First-principles data

Formula & Symmetry & System & Method & Result \\
\hline
ZnGaON & No. 26 & - & r2SCAN & phonon thermal conductivity κ_ph in the direction where it is highest, from the Boltzmann equation with r2SCAN at 300 K 43.23 W/m·K \\
phenacite (beryllium orthosilicate) & - & temperature: 300 & r2SCAN & phonon thermal conductivity κ_ph in the direction where it is highest, from the Boltzmann equation with r2SCAN at 300 K 80.79 W/m·K; average lattice thermal conductivity κ_L at 300 K without isotope scattering (Boltzmann transport equation, r2SCAN) 61.31 W/m·K; 4ph scattering rate Γ_4ph normalised by the total rate for heat-carrying modes at 300 K (BTE with r2SCAN force constants) 2.9 %; phonon mean-free-path at a normalised accumulated thermal conductivity of 0.5 at 300 K (Peierls–Boltzmann equation, r²SCAN) 168.2 nm; lattice thermal conductivity κ_a at 300 K from r2SCAN BTE calculations 50.81 W/m·K; κ_L along b at 300 K (r2SCAN, phonon BTE) 50.81 W/m·K \\